Calculated properties

When a Ga atom (bonded to 4 O; 2.76 Å from the defect) at interstitial H (charge -1; as a hydroxyl; nearest metals Zn at 2.4 Å, Ga at 2.4 Å, Ga at 2.8 Å, Ga at 3.4 Å and Ga at 3.6 Å) in a-InGaZnO4 model prepared by cooling at 270 K/ps is calculated with LAK on r2SCAN geometries (remark: such values missed their lab check; a learned potential made the glass; metals trap two of the electrons, and in HSE06 such forms are almost never as stable as charge +1; includes a lasting rearrangement of the glass), the quadrupole coupling C_Q of ⁷¹Ga is -23.9 MHz.